| Crystal | Symmetry | Theory | Result |
|---|---|---|---|
| CuNi14Co | Amm2, orthorhombic | r2SCAN meta-GGA | J_s 0.81 T; degree of spin polarisation at the Fermi energy -75 % |
| Y8CTe3S3 | R-3m, rhombohedral | r2SCAN+rVV10 | reflectivity (450 nm) 29 %; reflectivity (550 nm) 36 %; reflectivity (633 nm) 39 %; reflectivity (650 nm) 41 % |
| CoK4O4 | P42/nmc, tetragonal | HSE06 hybrid DFT | calculated smallest direct gap 3.37 eV |
| GaCuPt2 | P4/mmm, tetragonal | r2SCAN meta-GGA | elastic constant C11 306 GPa; elastic constant C12 166 GPa; elastic constant C13 177 GPa; elastic constant C33 267 GPa; elastic constant C44 85.5 GPa; elastic constant C66 114 GPa |
| orthorhombic perovskite CrYbO3 | - | r2SCAN+U | V/N 11 Å3/atom |
| GdFeSb3 | Pbcm | r2SCAN meta-GGA | density of states at the Fermi level with spin-orbit coupling 0.38 per eV per atom |
| K3LiCe3S8 | R-3m | r2SCAN+rVV10 | magnitude of C_Q(Li) 0.038 MHz; highest Li NQR frequency 0.019 MHz; electric field gradient (EFG) V_zz at cerium nuclei 11.2 ×10²¹ V/m²; asymmetry parameter of the electric field gradient at Ce 0.18 |
| Bi3Gd5 | P63/mcm, hexagonal | r2SCAN+rVV10 | logarithmic derivative of the magnetic moment with respect to volume 0.08; inverse volume compressibility 61.1 GPa |